compound & space group & system & method & remark & result \\
\hline
NbAs$_2$ (niobium diarsenide) & C2/m, no. 12 & +3% shear strain between [010] and [100] & vdW-DF-C09 & doubtful & density of states within about 0.2 eV of the Fermi level 0.092 states/eV per atom \\
ordered Ta$_{0.2}$Nb$_{0.8}$N & R-3m, no. 166 & - & PBEsol & - & density of states within about 0.2 eV of the Fermi level 0.475 states/eV per atom \\
Au1 Ge2 O5 Sb1 & P3m1, no. 156 & - & PBE & - & density of states within about 0.2 eV of the Fermi level 0.343 states/eV per atom \\
Ag1 Cu1 In1 Pd3 & P3m1, no. 156 & - & PBEsol & - & density of states within about 0.2 eV of the Fermi level 0.363 states/eV per atom \\
MoRe & Pm-3m & at 16 GPa & r²SCAN & - & density of states within about 0.2 eV of the Fermi level 0.815 states/eV per atom; mean Fermi velocity 7.063 10⁵ m/s \\
Ge1 O2 Ta2 & - & 2D slab & PBEsol & - & density of states within about 0.2 eV of the Fermi level 0.582 states/eV per atom \\
Ho1 Ru2 Sn2 & I4/mmm, no. 139 & - & r²SCAN & - & density of states within about 0.2 eV of the Fermi level 1.359 states/eV per atom; spin polarisation near the Fermi level -60.05 %; largest spin moment on one atom 3.570 μB \\
Al1 B1 N2 & P-3m1, no. 164 & - & rVV10 & - & density of states within about 0.2 eV of the Fermi level 0.401 states/eV per atom \\